DFT results

Q: What does TASK on r²SCAN geometries give for H-doped In2O3 (Ia-3, 4.17% of O sites substituted, 1.9×10²¹ cm⁻³) (periodic array of neutral dopants, at the undoped r2SCAN lattice, no spin-orbit coupling) (remark: the same calculation in HSE06 missed its lab check)?
A: The electron optical mass is 0.557 m0 and the ħω_p is 2.17 eV.

Q: What does DFT (PBEsol) give for epsilon-NiIn (P6/mmm, #191) (remark: not checked against measurements)?
A: The electron-phonon coupling constant λ is 0.177, the λ_tr along the a axis is 0.192, the λ_tr along the c axis is 0.182 and the logarithmically averaged phonon energy ħω_log is 15.2 meV.